Ge₉Si (space group R3m), neutral interstitial Cu atom, 40-atom cell by r2SCAN => calculated E_LUMO − E_HOMO 0.000 eV
O₄SiSn (space group Cmmm) by PBE => G_Hill 121.5 GPa, Young's modulus (Voigt–Reuss–Hill average) 308.1 GPa
CInTi₂ MAX phase, neutral vacant Ti site, 32-atom cell by PBE => DOS near EF (about ±0.4 eV) 0.501 states/eV per atom
orthorhombic barium titanium oxide, under +1% of biaxial strain in the (001) plane by HSE06 => calculated largest eigenvalue gap in the neighborhood of the Fermi level 3.506 eV, calculated E_LUMO − E_HOMO 3.506 eV; vs experiment: unstrained BaTiO3 (tetragonal, P4mm): band gap = 3.2 eV (approximate)